r2SCAN+rVV10 gives Sn2WO5 in P21/c a crystal density of 6.36 g/cc, an energy above the convex hull of competing phases of 29 meV atom⁻¹ and a cohesion energy of 5.59 eV atom⁻¹.
DFT (r2SCAN) gives CsAgTe₂ in C2/m a crystal density of 5.40 g/cc, an energy above the convex hull of competing phases of 14 meV atom⁻¹ and a cohesion energy of 2.65 eV atom⁻¹.